Computed values

La4NiSi3 in Pmm2, orthorhombic was studied in r2SCAN meta-GGA, where its mean Bader basin volume (La) equals 25.7 Å³, its mean Bader basin volume (Ni) equals 22.4 Å³ and its mean Bader basin volume (Si) equals 26.0 Å³.
Within r2SCAN meta-GGA, ZrCoPdIn in F-43m, cubic is found to have a mean Bader basin volume (Zr) of 13.9 Å³, a mean Bader basin volume (Co) of 15.8 Å³, a mean Bader basin volume (Pd) of 20.2 Å³ and a mean Bader basin volume (In) of 17.9 Å³.
Within r2SCAN meta-GGA, MgZnPbAs2 in P3m1, trigonal is found to have a mean Bader basin volume (Mg) of 6.6 Å³, a mean Bader basin volume (Zn) of 17.1 Å³, a mean Bader basin volume (Pb) of 26.1 Å³ and a mean Bader basin volume (As) of 33.3 Å³.
FeZrI6 in P-31m was studied in r2SCAN+U+rVV10, where its mean Bader basin volume (Fe) equals 12.8 Å³, its mean Bader basin volume (Zr) equals 14.0 Å³ and its mean Bader basin volume (I) equals 45.3 Å³.
Rb3Er(PO4)2 in P-3m1, trigonal was studied in r2SCAN meta-GGA, where its mean Bader basin volume (Rb) equals 24.8 Å³, its mean Bader basin volume (Er) equals 12.6 Å³, its mean Bader basin volume (P) equals 2.7 Å³ and its mean Bader basin volume (O) equals 16.5 Å³.
tricopper phosphide (Cu3P) in P-3m1, trigonal was studied in r2SCAN meta-GGA, where its mean Bader basin volume (Cu) equals 11.4 Å³ and its mean Bader basin volume (P) equals 15.5 Å³.
Within r2SCAN+rVV10, C3H10Cl2N2O4 in P-1 is found to have a mean Bader basin volume (C) of 8.7 Å³, a mean Bader basin volume (H) of 5.0 Å³, a mean Bader basin volume (O) of 16.3 Å³, a mean Bader basin volume (N) of 10.8 Å³ and a mean Bader basin volume (Cl) of 16.4 Å³.
C8H8N6NiS2 in P21/c was studied in r2SCAN+rVV10, where its mean Bader basin volume (Ni) equals 9.5 Å³, its mean Bader basin volume (C) equals 10.1 Å³, its mean Bader basin volume (N) equals 14.2 Å³, its mean Bader basin volume (H) equals 5.2 Å³ and its mean Bader basin volume (S) equals 27.3 Å³.
MgNiO2 in I41/amd, tetragonal was studied in r2SCAN+U, where its mean Bader basin volume (Mg) equals 4.4 Å³, its mean Bader basin volume (Ni) equals 8.5 Å³ and its mean Bader basin volume (O) equals 11.9 Å³.
Na3V(AsO4)(CO3) in P21/m, monoclinic was studied in r2SCAN+U, where its mean Bader basin volume (Na) equals 8.6 Å³, its mean Bader basin volume (V) equals 10.8 Å³, its mean Bader basin volume (C) equals 3.6 Å³, its mean Bader basin volume (As) equals 7.8 Å³ and its mean Bader basin volume (O) equals 16.1 Å³.
Ag2Ga2SeS3 in C2, monoclinic was studied in r2SCAN meta-GGA, where its mean Bader basin volume (Ag) equals 22.1 Å³, its mean Bader basin volume (Ga) equals 13.0 Å³, its mean Bader basin volume (Se) equals 29.9 Å³ and its mean Bader basin volume (S) equals 26.1 Å³.
LaPd2 in Cmcm, orthorhombic was studied in r2SCAN meta-GGA, where its mean Bader basin volume (La) equals 21.0 Å³ and its mean Bader basin volume (Pd) equals 21.3 Å³.
K2InPuBr6 in P21/c, monoclinic was studied in r2SCAN+U, where its mean Bader basin volume (K) equals 23.3 Å³, its mean Bader basin volume (In) equals 31.9 Å³, its mean Bader basin volume (Pu) equals 21.5 Å³ and its mean Bader basin volume (Br) equals 44.3 Å³.
Within r2SCAN meta-GGA, Rh2AuZn9 in P4/mmm, tetragonal is found to have a mean Bader basin volume (Rh) of 17.5 Å³, a mean Bader basin volume (Au) of 20.6 Å³ and a mean Bader basin volume (Zn) of 12.4 Å³.
Nb(O2)F5 in Imm2 was studied in r2SCAN+rVV10, where its mean Bader basin volume (Nb) equals 9.2 Å³, its mean Bader basin volume (O) equals 15.3 Å³ and its mean Bader basin volume (F) equals 15.6 Å³.
Within r2SCAN meta-GGA, KLiS in P4/nmm is found to have a mean Bader basin volume (K) of 21.7 Å³, a mean Bader basin volume (Li) of 3.6 Å³ and a mean Bader basin volume (S) of 39.3 Å³.